Computed values

Within PBEsol on HSE06 geometries, a Ge-on-Ga substitution complexed with a Mg-on-Ga substitution in β-Ga$_2$O$_3$ (charge +1, spin 1/2, on the Ga site with 4 O at a mean 1.84 Å and the Ga site with 6 O at a mean 2.00 Å, about C1 symmetry, nucleus: Ga with 4 O at 1.82 to 1.90 Å, 1.9 Å from the atom with the most spin, the lower in isotropic coupling's size of 2 such) (remark: the isotropic part lacks core polarization) is found to have an isotropic hf interaction constant a of ⁶⁹Ga of -46.6 MHz and an anisotropic part (A∥ − a$_{iso}$)/2 of the ⁶⁹Ga hyperfine interaction of -1.09 MHz. Within r²SCAN on HSE06 geometries, a Fe-on-Ga substitution complexed with a Zn-on-Ga substitution in wurtzite GaN (P6$_3$mc) (charge -1, spin 5/2, about Cs symmetry, nucleus: Ga with 4 N at 1.91 to 1.96 Å, 3.16 Å from the atom with the most spin, mean of 2 alike) (remark: the isotropic part lacks core polarization; in a test radical the isotropic part was over 25% off the all-electron value) is found to have an isotropic hf interaction constant a of ⁶⁹Ga of 10.5 MHz and an anisotropic part (A∥ − a$_{iso}$)/2 of the ⁶⁹Ga hyperfine interaction of 1.42 MHz. Pd on Ga's site in zinc-blende GaAs (F-43m) (charge -1, spin 1, about C3v symmetry, nucleus: Ga with 4 As at 2.45 to 2.47 Å, 3.95 Å from the atom with the most spin, mean of 6 alike) was studied in PBEsol on HSE06 geometries (remark: the ground state is unsure; sensitive to the k-mesh; the isotropic part lacks core polarization), where its isotropic hf interaction constant a of ⁶⁹Ga equals 27.4 MHz and its anisotropic part (A∥ − a$_{iso}$)/2 of the ⁶⁹Ga hyperfine interaction equals 2.71 MHz. A N-on-P substitution complexed with a S-on-P substitution in zinc-blende GaP (F-43m) (charge 0, spin 1/2, about Cs symmetry, nucleus: Ga with 1 N at 2.03 Å and 3 P at 2.37 to 2.40 Å, 3.33 Å from the atom with the most spin) was studied in HSE (remark: this charge is never the stable one; the isotropic part lacks core polarization), where its isotropic hf interaction constant a of ⁶⁹Ga equals 330 MHz and its anisotropic part (A∥ − a$_{iso}$)/2 of the ⁶⁹Ga hyperfine interaction equals 8.26 MHz.